DFT results

compound  case  method  remark  result
β-Si3N4(0001) (NH2: 6.0 nm⁻², NH: 6.0 nm⁻²)  etch step (*N)2(*NH)Si(CF3) + HF(g) → (*N)2SiF(CF3) + *NH2 (HF breaking the Si-N back bond (to *NH)), 1.50 nm² cell  RPBE//r2SCAN+rVV10  r2SCAN+rVV10 missed its lab check on barriers; a higher saddle may lie on the way  ΔE‡ relative to the adsorbed reactants 2.03 eV; ETS (relative to separated reactants) 1.73 eV; reverse barrier from an intermediate 0.49 eV
TiN(111) with θ(O) = 1 at the next N sites and θ(H) = 1/3 on top of the O  reaction O-H* + Ru(EtCp)2 → O-Ru(EtCp)* + EtCpH (Ru(EtCp)2 = bis(ethylcyclopentadienyl)ruthenium), 0.93 nm² cell  optB88-vdW//r2SCAN+rVV10  r2SCAN+rVV10 missed its lab check on barriers; a higher saddle may lie on the way; crowded by its periodic images; the path was followed in a higher electronic state; the saddle covers only part of the step  transition-state energy relative to the adsorbed state 2.00 eV; apparent activation energy relative to the separated reactants 0.56 eV
SiO2(101) surface (α-cristobalite) bearing 4.9 OH/nm² as single silanols  reaction O-AlCl2* + H → O-AlCl* + HCl (ligand's removal by a hydrogen atom; following O-H* + AlCl3 → O-AlCl2* + HCl; the grafted Al is bonded to one O and one OH of the surface), 1.63 nm² cell  RPBE//r2SCAN+rVV10  not checked against measurements  forward reaction barrier from the adsorbed state 0.71 eV; TS energy vs. separated reactants 0.79 eV; barrier for the back reaction of the adsorbed products 0.30 eV; overall reaction barrier, maximum energy rise from any state to a subsequent state, including product desorption 0.79 eV
buckled-dimer p(2×2) phase of the clean (100) face of silicon  reaction PH2(tBu) → PH(tBu)* + H* (PH2(tBu) = (tert-butyl)phosphine), 1.18 nm² cell  HSE06-D3(BJ)//r2SCAN+rVV10  r2SCAN+rVV10 missed its lab check on barriers; a lower path may exist  transition-state energy relative to the adsorbed state 0.66 eV; apparent activation energy relative to the separated reactants -1.34 eV
Si0.5Ge0.5(100)-(2×1), with one H on each dimer atom  reaction Si-H* + BCl3 → Si-Cl* + BHCl2, 1.22 nm² cell  r2SCAN+rVV10  this method missed its lab check on barriers; one random arrangement of the alloy  transition-state energy relative to the adsorbed state 0.59 eV; apparent activation energy relative to the separated reactants 0.30 eV
clean C54-TiSi2(001) surface  reaction Ru(cymene)(chd) → Ru(chd)* + cymene* (Ru(cymene)(chd) = (1,3-cyclohexadiene)(p-cymene)ruthenium), 1.57 nm² cell  r2SCAN+rVV10  this method missed its lab check on barriers; a higher saddle may lie on the way; a lower path may exist; other bonds change too; the adsorbed molecule has a nearly broken bond; the saddle covers only part of the step; the saddle may be that of another motion; the slab has a lower form  transition-state energy relative to the adsorbed state 0.92 eV
clean Si0.25Ge0.75(001)-(2×1) with ain-plane = a_Si (ε = −3.0%)  reaction GeH4(g) → GeH3* + H* (dissociative adsorption) at the two atoms of one dimer (bare Si and bare Si), 2.36 nm² cell  RPBE//r2SCAN+rVV10  r2SCAN+rVV10 missed its lab check on barriers; one random arrangement of the alloy; other bonds change too; the saddle covers only part of the step  forward reaction barrier from the adsorbed state 0.39 eV; TS energy vs. separated reactants 0.56 eV
a-InGaZnO4 with an OH site density of 6.9 sites/nm²  reaction C3H9OSi* + H* → C3H10OSi at a full inhibitor layer of (dimethylamino)trimethylsilane (bound by SiMe3(NMe2) + H* → SiC3H9* + C2H7N; 3.4 per nm²), 1.16 nm² cell  rev-vdW-DF2//r2SCAN+rVV10  r2SCAN+rVV10 missed its lab check on layers' densities and losses; one patch of a glass that a learned potential made; the saddle may be that of another motion; the slab has a lower form  activation energy 1.31 eV
clean (10-10) surface of In0.25Ga0.75N  reaction NH3(g) → NH2* + H* (dissociative adsorption; NH2 goes to the Ga atom and H to the N atom) at two bonded surface atoms (bare Ga and bare N), 1.39 nm² cell  r2SCAN+rVV10  this method missed its lab check on barriers; one random arrangement of the alloy  forward reaction barrier from the adsorbed state 0.86 eV; TS energy vs. separated reactants -0.77 eV; ΔE‡_rev 1.24 eV
hydroxylated (-111) surface of monoclinic ZrO2, with 4.5 bridging OH groups per nm²  reaction O-H* + Ru(tmm)(CO)3 → O-Ru(CO)3(tmm·H)* (Ru(tmm)(CO)3 = tricarbonyl(trimethylenemethane)ruthenium), 1.33 nm² cell  optB88-vdW//r2SCAN+rVV10  r2SCAN+rVV10 missed its lab check on barriers; a lower path may exist  transition-state energy relative to the adsorbed state 0.93 eV; apparent activation energy relative to the separated reactants 0.13 eV
bare amorphous Al2O3  reaction MoF6 → MoF5* + F*, 1.11 nm² cell  rev-vdW-DF2//r2SCAN+rVV10  r2SCAN+rVV10 missed its lab check on barriers; a higher saddle may lie on the way; one patch of a glass that a learned potential made; the adsorbed molecule has a nearly broken bond  transition-state energy relative to the adsorbed state 0.09 eV
bare amorphous HfO2 surface  etch step CF4(g) → CF3 (on 1 O) + F (on 1 Hf) (CF4 breaking its C-F bond), 1.19 nm² cell  ωB97M-V//r2SCAN+rVV10  not checked against measurements; one patch of a glass that a learned potential made  intrinsic barrier from the adsorbed state 1.87 eV; ETS relative to the separated reactants 1.39 eV; activation barrier in the reverse direction 3.54 eV; overall barrier (largest rise from any state to a later one) 1.87 eV
clean W(110) surface  reaction SiMe3(NMe2) → C5H14NSi* + H* (by C-H scission; SiMe3(NMe2) = (dimethylamino)trimethylsilane), 1.13 nm² cell  r2SCAN+rVV10  this method missed its lab check on barriers  transition-state energy relative to the adsorbed state 0.32 eV; apparent activation energy relative to the separated reactants -1.06 eV
clean GaN(11-20)  reaction In(CH3)3(g) → In(CH3)2* + CH3* (dissociative adsorption; In(CH3)2 goes to the N atom and CH3 to the Ga atom) at two bonded surface atoms (bare Ga and bare N), 1.14 nm² cell  RPBE//r2SCAN+rVV10  r2SCAN+rVV10 missed its lab check on barriers; a lower path may exist  forward reaction barrier from the adsorbed state 0.34 eV; TS energy vs. separated reactants -0.02 eV; ΔE‡_rev 0.67 eV
amorphous Si2N2O surface model with NH2, OH and NH groups at respective areal densities of 1.7, 3.4 and 3.4 nm⁻²  reaction O-H* + Ge2H6 → O-GeH2(GeH3)* + H2, 1.18 nm² cell  rev-vdW-DF2//r2SCAN+rVV10  r2SCAN+rVV10 missed its lab check on barriers; its edge-sharing tetrahedra may be unusually reactive; one patch of a glass that a learned potential made; the slab has a lower form  transition-state energy relative to the adsorbed state 1.63 eV; apparent activation energy relative to the separated reactants 1.22 eV
hydroxyl-terminated hexagonal La2O3(0001) with a surface OH density of 10.0 nm⁻²  reaction O-H* + MoO2Cl2 → O-MoO2Cl* + HCl (first ligand exchange), 1.20 nm² cell  rev-vdW-DF2//r2SCAN+rVV10  r2SCAN+rVV10 missed its lab check on barriers; a higher saddle may lie on the way; a lower path may exist; the saddle covers only a later part of the step; the saddle may be that of another motion  activation barrier from the start of the path 1.31 eV; TS energy vs. separated reactants -1.51 eV; reverse barrier from an intermediate 0.01 eV; overall reaction barrier, maximum energy rise from any state to a subsequent state, including product desorption 1.57 eV
a-Si:H supercell of composition H12Si108 (hydrogen atomic fraction 10%)  reaction Si-Si + H2O → Si-OH + H-Si of one molecule with one Si-Si bond, mean over 3 typical bonds  rev-vdW-DF2 on r2SCAN+rVV10 geometries  barely checked against measurements; a learned potential made the glass; probably about 0.2 eV too low, to judge by coupled cluster on molecules; many such bonds gave no path; at some sites a higher saddle may lie on the way  activation energy Ea from the lowest-energy pre-reaction state at the bond 0.94 eV
Re(0001) at a terrace loading of 1.0 Br/nm²  etch step *ReBr2 + *Br → ReBr3(g) (the Re is an adatom, and takes Br from the terrace), 1.05 nm² cell  r2SCAN+rVV10  not checked against measurements  forward activation barrier from an intermediate state 1.40 eV; reverse barrier from an intermediate 0.28 eV
bare Mo(110)  reaction Mo(CO)6 → Mo(CO)5* + CO* at a full inhibitor layer of butylphosphonic acid (bound by BuPO3H2 → PC4H10O3* + ½ H2; 5.9 per nm²), 1.54 nm² cell  rev-vdW-DF2//r2SCAN+rVV10  not checked against measurements; a surface atom is drawn up, over an unknown barrier; from a constrained structure, not a true saddle; its electronic state is in doubt; the inhibitors move aside, over an unknown barrier  transition-state energy relative to the adsorbed state 7.75 eV
GaAs (001) (clean, c(4x4) beta reconstruction)  reaction Ga(CH3)3(g) → Ga(CH3)2* + CH3* (dissociative adsorption) at the two atoms of one dimer (bare As and bare As), the dimer is the middle one of its block, 1.28 nm² cell  rev-vdW-DF2//r2SCAN+rVV10  r2SCAN+rVV10 missed its lab check on barriers  forward reaction barrier from the adsorbed state 1.36 eV; TS energy vs. separated reactants 0.85 eV; ΔE‡_rev 1.70 eV; overall energy barrier (largest rise from any state to a later one) 1.36 eV
clean Co(0001) surface  reaction HfCp(OMe)3 → Hf(C5H5)(OMe)2* + OMe* (HfCp(OMe)3 = (cyclopentadienyl)trimethoxohafnium), 0.84 nm² cell  rev-vdW-DF2//r2SCAN+rVV10  r2SCAN+rVV10 missed its lab check on barriers; crowded by its periodic images  transition-state energy relative to the adsorbed state 0.37 eV; apparent activation energy relative to the separated reactants -1.16 eV
amorphous MoO3 with 4.1 × 10¹⁴ OH/cm² (model of Mo native oxide)  reaction O-H* + MoF6 → O-MoF5* + HF, 1.46 nm² cell  HSE06-D3(BJ)//r2SCAN+rVV10  r2SCAN+rVV10 missed its lab check on barriers; a higher saddle may lie on the way; an unconfirmed saddle; one patch of a glass that a learned potential made  transition-state energy relative to the adsorbed state 0.81 eV; apparent activation energy relative to the separated reactants 0.78 eV
Rh(111) with 6.0 Cl per nm² on its terrace  etch step *RhCl2 + *Cl → RhCl3(g) (the Rh is an adatom, and takes Cl from the terrace), 0.99 nm² cell  r2SCAN+rVV10  not checked against measurements; another form of the site takes a further ligand with no barrier; its electronic state is in doubt; r2SCAN+rVV10's magnetism here may be an artefact  activation barrier 0.24 eV; ETS − E_products(ads) 0.29 eV
SiBCN glass (H atomic fraction 8%, model stoichiometry Si28B24N54C8H10)  reaction B-C + NH3 → B-NH2 + H-C of one molecule with one B-C bond, at one 1.55 Å bond picked as typical, with the attacked B bonded to 2 N and 1 C, and the leaving C to 2 B and 2 Si at angles of 99°, 111° and 118° to the bond  PBE0-D3(BJ) on r2SCAN+rVV10 geometries  barely checked against measurements; the glass is a bond-switching model; other bonds change too; this glass's gap and easiest reactions may be those of defects; probably about 0.2 eV too low, to judge by coupled cluster on molecules; includes the molecule's move from another atom, where it may react more easily  activation energy Ea from the lowest-energy pre-reaction state at the bond 2.95 eV
a-Ta2O5 with an OH site density of 4.7 sites/nm²  reaction O-H* + MoF6 → O-MoF5* + HF, 1.27 nm² cell  HSE06-D3(BJ)//r2SCAN+rVV10  r2SCAN+rVV10 missed its lab check on barriers; a lower path may exist; a proton moves first, over the path's highest saddle; includes a surface proton's move; one patch of a glass that a learned potential made; other bonds change too; the slab has a lower form  transition-state energy relative to the adsorbed state 0.05 eV
Cu2O(100) with a bridging OH density of 5.6 nm⁻², as a model of the native oxide on Cu  reaction AlMe2(OiPr) → AlMe(OiPr)* + Me* (AlMe2(OiPr) = isopropoxodimethylaluminium), 1.43 nm² cell  r2SCAN+rVV10  this method missed its lab check on barriers; includes a rearrangement of the surface  transition-state energy relative to the adsorbed state 1.08 eV
hydroxylated MgO(111) with 13.1 μ-OH per nm²  reaction O-H* + MoO2Cl2 → O-MoO2Cl* + HCl (first ligand exchange), 0.91 nm² cell  r2SCAN+rVV10  this method missed its lab check on barriers  forward reaction barrier from the adsorbed state 0.29 eV; TS energy vs. separated reactants -0.96 eV; reverse barrier from an intermediate 0.73 eV; overall reaction barrier, maximum energy rise from any state to a subsequent state, including product desorption 0.54 eV
(01-12) facet of InF3  ligand transfer F* + HCl → Cl* + HF, which hands Cl to a top In atom (originally bonded to 6 F), 1.17 nm² cell  HSE06-D3(BJ)//r2SCAN+rVV10  r2SCAN+rVV10 missed its lab check on barriers  intrinsic barrier from the adsorbed state 0.05 eV; ETS relative to the separated reactants -0.24 eV; ETS − E_products(ads) 0.81 eV; overall activation energy with desorption included, taken as the largest climb from any state to a later one 0.61 eV
amorphous HfSiO4  reaction Hf-O + H2O → Hf-OH + H-O of one molecule with one Hf-O bond, at one 2.01 Å bond picked for a low transition state, with the attacked Hf bonded to 6 O, and the leaving O to 1 Si and 1 Hf at an angle of 103° to the bond  rev-vdW-DF2 on r2SCAN+rVV10 geometries  barely checked against measurements; a learned potential made the glass; other bonds change too; probably about 0.2 eV too low, to judge by coupled cluster on molecules; the search is unsure in glasses with a metal; next to no barrier is left with zero-point energy; the attacked bond doesn't fully break  activation energy Ea from the lowest-energy pre-reaction state at the bond 0.05 eV
bare silicon (001) wafer surface, 2×1 reconstructed  reaction GeH4(g) → GeH3* + H* (dissociative adsorption; GeH3 goes to the Ga atom and H to the Si atom) at the two atoms of one dimer (bare Si and bare Ga), 2.36 nm² cell  r2SCAN+rVV10  this method missed its lab check on barriers  forward reaction barrier from the adsorbed state 0.57 eV; TS energy vs. separated reactants 0.17 eV; ΔE‡_rev 1.79 eV; overall energy barrier (largest rise from any state to a later one) 0.57 eV
clean Ge(001)-2×1, strained by −3.0% in its plane  reaction Ge2H6(g) → GeH3* + GeH3* (dissociative adsorption; the two halves go to facing atoms of two dimer rows) at whichever two nearby dimer atoms give the lowest path (bare Ge and bare Ge), 2.41 nm² cell  RPBE//r2SCAN+rVV10  r2SCAN+rVV10 missed its lab check on barriers  forward reaction barrier from the adsorbed state 0.83 eV; TS energy vs. separated reactants 1.04 eV; ΔE‡_rev 1.54 eV; overall energy barrier (largest rise from any state to a later one) 1.04 eV
a-WO3 with 4.1 OH/nm² (W native oxide model)  reaction O-H* + MoCp2H2 → O-MoH2(C5H5)* + CpH (MoCp2H2 = bis(cyclopentadienyl)dihydridomolybdenum), 1.46 nm² cell  optB88-vdW//r2SCAN+rVV10  r2SCAN+rVV10 missed its lab check on barriers; one patch of a glass that a learned potential made  transition-state energy relative to the adsorbed state 0.87 eV; apparent activation energy relative to the separated reactants -0.61 eV